DFT results

Compound & Space group & System & Functional & Remark & Calculated energy gap [eV] \\
\hline
WSSe & - & sheet & HSE06@PBE & - & 2.3 \\
BiCuNiMn$_2$Sb & Pmm2, orthorhombic & 1/1 superlattice & SCAN & - & 0.0 \\
HfSSe & P6$_3$mc, hexagonal & - & LDA & - & 0.0 \\
FeSeS & P2$_1$2$_1$2, orthorhombic & 2/2 superlattice & TASK & - & 0.9 \\
ordered Hg$_{0.5}$Zn$_{0.5}$Te$_{0.25}$S$_{0.25}$Se$_{0.5}$ & R3m, rhombohedral & 1/1 superlattice & HSE06 & - & 0.0 \\
SbNbC$_2$ & - & 2D slab, 2L, θ = 180°, Sb atop Sb & LDA & - & 0.3 \\
PbSnSi$_4$Ge$_6$ & Pmm2, orthorhombic & 2/2 superlattice & optB86b-vdW & - & 0.0 \\
tungsten(IV) telluride & - & 2D slab, 2L, parallel, top-layer Te over bottom-layer W & HSE06@PBE & - & 1.4 \\
Th2N2BrCl & P4mm & 1 + 1 superlattice & HSE06 & - & 3.7 \\
ordered InP$_{0.5}$As$_{0.5}$ & P-4m2, tetragonal & - & PBE & doubtful: the gap is so narrow that the bands may be crossed or inverted & 0.1 \\
Nb$_2$CN & Pmm2, orthorhombic & - & PBE & - & 0.0 \\
tungsten(IV) sulfide & - & 2D slab, bilayer, 0° twist, S atop S & revPBE & - & 1.7 \\